DFT results

1. calcium nitride fluoride (Ca$_2$NF) (space group R$\bar{3}$m): DD-r²SCANH calculated band gap 4.0 eV
2. wurtzite SiGe (space group P63mc): GGA-PBEsol volume 21 Å³ per atom
3. Ti$_3$ZnC (space group P6$_3$/mmc): GGA-PBEsol density of states within about 0.2 eV of the Fermi level 0.790 states/eV per atom, shear modulus (Hill average) 83.54 GPa, Young's modulus (Hill average) 207.0 GPa, elastic constant C11 276.8 GPa, elastic constant C12 64.34 GPa, elastic constant C13 84.29 GPa
4. ordered Cd$_{0.6}$Zn$_{0.4}$S$_{0.8}$Se$_{0.2}$ (space group R3m): GGA-PBEsol lowest optical phonon at the zone centre (negative if imaginary) 26.79 cm⁻¹
5. ordered Sc$_{0.5}$Al$_{0.5}$N (space group Pmmn), [100] axis strained uniaxially by +1.5%: AM05 energy relative to the unstrained cell 3.189 meV/atom, uniaxial stress, positive in tension 6.729 GPa
6. C$_3$GeSi$_6$ (space group R3m): GFN1-xTB (tight binding) volume 16 Å³ per atom
7. zinc oxide (ZnO) (space group I4cm), (110) biaxial strain, ε = -4.5%: GGA-PBEsol calculated smallest direct gap 0.974 eV [measured: unstrained ZnO (P63mc): band gap = 3.2 eV (bulk)]
8. Ca4PbTe5 (space group I4/mmm), at 0.5 GPa: PET-OMAD-S (machine-learned potential) volume 31 Å³ per atom
9. ordered Co$_2$Si$_{0.5}$Ge$_{0.5}$ (space group Imma): GGA-PBEsol lowest optical phonon at the zone centre (negative if imaginary) 84.74 cm⁻¹
10. YScAg$_3$ (space group Cmcm): PET-MAD-S 1.6 (machine-learned potential) transverse speed of sound in a polycrystal 1.879 km/s, elastic Debye temperature 228.3 K
11. Ag$_2$WSe$_4$ (space group I$\bar{4}$2m): RPA@r²SCAN formation energy -0.2 eV per atom
12. LaPtAlSi$_2$ (space group I4mm): r²SCAN volume 19 Å³ per atom
13. Sc$_2$CH$_2$ (space group P$\bar{3}$m1), +1% (0001) biaxial strain, out-of-plane dimension fixed: WC density of states within about 0.2 eV of the Fermi level 0.146 states/eV per atom, energy relative to the unstrained cell 1.620 meV/atom, mean in-plane stress, positive in tension 3.182 GPa
14. zinc-blende CdS (space group F-43m), -1% uniaxial strain along [001]: vdW-DF-cx calculated smallest direct gap 0.993 eV [measured: unstrained CdS (cubic, F-43m): band gap = 2.5 eV (direct)]
15. InGa$_3$As$_3$N (space group Pm), under uniaxial strain of +3.6% in the [001] direction, other dimensions fixed: GGA-PBEsol lowest optical phonon at the zone centre (negative if imaginary) 54.11 cm⁻¹
16. Fe$_5$Ga (space group Cmmm), (001) biaxial strain, ε = +1.6%: WC net magnetic moment 1.9 μB per atom
17. ordered Cd$_{0.4}$Hg$_{0.4}$Zn$_{0.2}$S (space group R3m), (0001) biaxial strain, ε = -1.5%: HSE06 strain normal to the (0001) plane 1.214 %
18. Sn$_4$PbSe$_5$ (space group I4/m), at p = 4 GPa: r²SCAN (remark: without LO-TO splitting) highest zone-center phonon frequency 143 cm⁻¹
19. SnBrI$_3$ (space group P2$_1$), at p = 3 GPa: HSE06+D3(BJ) (remark: doubtful) volume 34 Å³ per atom
20. Sc$_3$Ga (space group I4/mmm): r²SCAN (remark: doubtful) Drude plasma energy (in the basal plane) 2.183 eV
21. HgB2C8As8 (space group P-3m1): rev-vdW-DF2 formation energy 1.4 eV per atom
22. Sc2AsPSe8 (space group P1): r²SCAN+D3(BJ) volume 25 Å³ per atom
23. HfTiSi2O8 (space group C222), -1.5% uniaxial strain along [010]: r²SCAN lowest optical phonon at the zone centre (negative if imaginary) 122.9 cm⁻¹, mean lattice thermal conductivity at 300 K 5.284 W/(m K), mean lattice thermal conductivity at 300 K with a single isotope of each element 5.292 W/(m K)
24. AlN (space group F-43m), +1.12% shear strain between [110] and [001]: r²SCAN+D3(BJ) calculated band gap 3.9 eV [measured: unstrained AlN (zincblende, F-43m): band gap = 5.4 eV (0 K)]